Simulation summary

Task: estimate the HSE06 result for InAl4N2P3 in R3m, #160 (+1% biaxial strain in the (10-10) plane).
Answer: computed band gap 0.44 eV

Task: estimate the WC result for Ga2AlPSb2 in P3m1 (+2% biaxial strain in the (10-10) plane, other dimensions held).
Answer: computed band gap 0.00 eV

Task: estimate the SG4 result for Lu2S in P4/nmm, #129.
Answer: computed band gap 0.00 eV

Q: What does HSE03 give for Mo2Ge in P-3m1, #164?
A: The computed band gap is 0.00 eV.